Calculated properties

SrY4Si3O13 (P-6), (0001) surface / r²SCAN (remark: may be polar) / surface energy σ 1.9 J/m²
Tl<sub>2</sub>WO<sub>4</sub> (11-22) (P-3m1) / r2SCAN+rVV10 / surface energy σ 0.3 J/m²
NdOsGeSi<sub>2</sub> (001) (I4mm) / r²SCAN / surface energy σ 1.3 J/m²
Ba<sub>16</sub>PbPt<sub>7</sub>O<sub>24</sub> (100) (Amm2) / r²SCAN / surface energy σ 0.5 J/m²
CdZn3(NH2)2F6 (Pmn21), (100) surface / r²SCAN / surface energy σ 0.3 J/m²
Ag<sub>2</sub>Mg<sub>7</sub>SnTe<sub>10</sub> (32-1) (P2) / r2SCAN+rVV10 (remark: may be polar) / surface energy σ 0.5 J/m²
alumotantite (AlTaO<sub>4</sub>), (010) surface plane / r²SCAN / surface energy σ 1.4 J/m²
GaAl<sub>7</sub>Sb<sub>8</sub> (21-30) (P3m1) / r²SCAN / surface energy σ 0.6 J/m²
perovskite GdGaO<sub>3</sub> (121) / r²SCAN / surface energy σ 1.4 J/m²
Cs<sub>2</sub>CaSiO<sub>4</sub> (012) (Pca2<sub>1</sub>) / r²SCAN / surface energy σ 0.5 J/m²
Co<sub>2</sub>Ir<sub>3</sub> (10-10) (P6<sub>3</sub>/mmc) / r²SCAN / surface energy σ 2.5 J/m²
Ti<sub>2</sub>N<sub>3</sub>H<sub>2</sub> (0001) (R-3m) / r2SCAN+D4 / surface energy σ 0.2 J/m²